1. AcNb4C4 in #87: r²SCAN theoretical density 8.10 g cm⁻³, energy relative to competing phases 89 meV/atom, cohesion energy 7.14 eV atom⁻¹, Fermi-level density of states 0.40 per eV per atom
2. Nb6AuBi in Pmma: r²SCAN theoretical density 9.76 g cm⁻³, energy relative to competing phases 114 meV/atom, cohesion energy 5.52 eV atom⁻¹, Fermi-level density of states 0.82 per eV per atom
3. Mo15N16 in #8: r²SCAN theoretical density 8.71 g cm⁻³, cohesion energy 5.70 eV atom⁻¹, Fermi-level density of states 0.31 per eV per atom
4. LiAlSi2N4 in Pc: r²SCAN theoretical density 3.13 g cm⁻³, energy relative to competing phases 3 meV/atom, cohesion energy 5.60 eV atom⁻¹
5. Sm18Si4As17 in #166: r²SCAN theoretical density 6.78 g cm⁻³, energy relative to competing phases 37 meV/atom, Fermi-level density of states 0.12 per eV per atom
6. SrPdIn2 in #63: r²SCAN theoretical density 7.12 g cm⁻³, energy relative to competing phases -36 meV/atom, cohesion energy 3.37 eV atom⁻¹, Fermi-level density of states 0.40 per eV per atom
7. ThTe4 in I422: r²SCAN+rVV10 theoretical density 7.10 g cm⁻³, energy relative to competing phases 162 meV/atom, cohesion energy 4.02 eV atom⁻¹
8. SrCaSi in #62: r²SCAN+rVV10 theoretical density 2.88 g cm⁻³, energy relative to competing phases -20 meV/atom, cohesion energy 3.55 eV atom⁻¹
9. PdAlGeIrTe2 in #14: r²SCAN+rVV10 theoretical density 8.88 g cm⁻³, energy relative to competing phases 88 meV/atom, cohesion energy 4.59 eV atom⁻¹
10. Ta3MoS8 in #194: r²SCAN+rVV10 theoretical density 6.51 g cm⁻³, energy relative to competing phases 9 meV/atom, cohesion energy 5.78 eV atom⁻¹, Fermi-level density of states 0.40 per eV per atom
11. WMn4Sn4 in #12: r²SCAN theoretical density 8.29 g cm⁻³, energy relative to competing phases 159 meV/atom, cohesion energy 3.66 eV atom⁻¹, Fermi-level density of states 0.48 per eV per atom
12. Lu4Al2C5 in #2: r²SCAN theoretical density 8.57 g cm⁻³, energy relative to competing phases 25 meV/atom, cohesion energy 6.18 eV atom⁻¹, Fermi-level density of states 0.10 per eV per atom